{"compound": "orthorhombic MgHf₃Zn₂Al₁₈ intermetallic", "space_group": "Pmm2, No. 25", "method": "DFT-r2SCAN", "theoretical E_gap [eV]": 0.00}
{"compound": "Ga4TeS3", "space_group": "P63/mmc", "method": "DFT-HSE06", "theoretical E_gap [eV]": 2.56}
{"compound": "triclinic rubidium magnesium sulfide (Rb₄Mg₂S₅)", "space_group": "P1, No. 1", "method": "DFT-HSE06", "theoretical E_gap [eV]": 3.58}
{"compound": "monoclinic gadolinium tantalum oxide (GdTaO₄)", "space_group": "P2/c, No. 13", "method": "DFT-HSE06", "theoretical E_gap [eV]": 5.67}
{"compound": "tetragonal lutetium protactinium oxide (LuPaO₄)", "space_group": "P4/mmm, No. 123", "method": "DFT-HSE06", "theoretical E_gap [eV]": 3.98}
{"compound": "monoclinic MgRhSn₂ intermetallic", "space_group": "P2₁/c, No. 14", "method": "DFT-r2SCAN", "theoretical E_gap [eV]": 0.00}
{"compound": "orthorhombic NiIn₃ intermetallic", "space_group": "Cmcm, No. 63", "method": "DFT-r2SCAN", "theoretical E_gap [eV]": 0.00}
{"compound": "tetragonal potassium silver selenide (KAg₂Se₂)", "space_group": "P4/mmm, No. 123", "system": "spin-restricted", "method": "DFT-r2SCAN", "theoretical E_gap [eV]": 0.00}
{"compound": "triclinic Ba7 Hg1 O28 Sr6", "space_group": "P1̄, No. 2", "method": "DFT-r2SCAN", "theoretical E_gap [eV]": 1.83}
{"compound": "orthorhombic F1 O4 V1 Zn2", "space_group": "Pmn2₁, No. 31", "method": "r2SCAN+rVV10", "theoretical E_gap [eV]": 3.85}
{"compound": "monoclinic Al1 Ga1 Ge4 Ir4 Pd2 Te6", "space_group": "P2₁, No. 4", "method": "DFT-HSE06", "theoretical E_gap [eV]": 0.77}
{"compound": "Mg2HfSn2Se8", "space_group": "P21", "method": "DFT-HSE06", "theoretical E_gap [eV]": 1.58}